First-principles data

Task: estimate the HSEsol result for VPd2Zn (Cmmm).
Answer: atomic volume 14 A^3/atom

Task: estimate the GGA-PBEsol result for K4SiGeAs4 (I222, No. 23).
Answer: longitudinal wave speed cL in a polycrystal 3.412 km/s, transverse elastic wave velocity in the polycrystal 1.829 km/s and Debye temperature derived from elastic moduli 196.6 K